Simulation summary

Within HSE06 + Boltzmann transport with a constant mean free path, rock-salt LuS [Fm-3m] (r2SCAN structure) (remark: the same calculation in r2SCAN missed its lab check) is found to have an ordinary Hall coefficient for ωcτ ≪ 1 at 295 K (RH < 0 for electrons) of -1.90 ×10⁻¹⁰ m³/C.
SrGa2 [P6/mmm] (at the r2SCAN equilibrium geometry) was studied in r2SCAN+SOC + Boltzmann transport with a constant relaxation time (remark: the same calculation in r2SCAN missed its lab check on Hall coefficients for a constant mean free path; the mean Hall coefficient's sign depends on the scattering that is assumed; so anisotropic that a polycrystal's value can lie far from the mean), where its ordinary Hall effect (OHE) coefficient in a weak a-axis magnetic field at 295 K (negative for electrons) equals -4.92 ×10⁻¹⁰ m³/C, its ordinary part of the weak-field Hall coefficient at 295 K for H//c (RH < 0 if electron-like) equals 17.4 ×10⁻¹⁰ m³/C and its directionally averaged low-field Hall coefficient R0 at T = 295 K equals 2.54 ×10⁻¹⁰ m³/C.
Within r2SCAN+SOC + Boltzmann transport with a constant relaxation time, ZrIn3 [I4/mmm] (at the r2SCAN equilibrium geometry) (remark: the same calculation in r2SCAN missed its lab check on Hall coefficients for a constant mean free path; so anisotropic that a polycrystal's value can lie far from the mean) is found to have an ordinary Hall effect (OHE) coefficient in a weak a-axis magnetic field at 295 K (negative for electrons) of -7.24 ×10⁻¹⁰ m³/C, an ordinary part of the weak-field Hall coefficient at 295 K for H//c (RH < 0 if electron-like) of -3.98 ×10⁻¹⁰ m³/C and a directionally averaged low-field Hall coefficient R0 at T = 295 K of -6.16 ×10⁻¹⁰ m³/C.
ScNiSn [Pnma] (relaxed using the r2SCAN functional, b the shortest axis and c the longest) was studied in r2SCAN + Boltzmann transport with a constant relaxation time (remark: this method missed its lab check on Hall coefficients for a constant mean free path; so anisotropic that a polycrystal's value can lie far from the mean), where its ordinary Hall effect (OHE) coefficient in a weak a-axis magnetic field at 295 K (negative for electrons) equals 7.44 ×10⁻¹⁰ m³/C, its normal Hall coefficient at 295 K (low field along b, negative for n-type conduction) equals 0.915 ×10⁻¹⁰ m³/C, its ordinary part of the weak-field Hall coefficient at 295 K for H//c (RH < 0 if electron-like) equals 2.50 ×10⁻¹⁰ m³/C and its directionally averaged low-field Hall coefficient R0 at T = 295 K equals 3.62 ×10⁻¹⁰ m³/C.